First-principles data

1. gaseous Rh(acac)3⁻, anion of: tris(acetylacetonato)rhodium: ωB97M-V//ωB97X-D3(BJ) ground state multiplicity M 2
2. gaseous Rh(Me-amd)(CO)⁻, anion of: carbonyl(N,N'-dimethylacetamidinato)rhodium: ωB97M-V//ωB97X-D3(BJ) ground state multiplicity M 2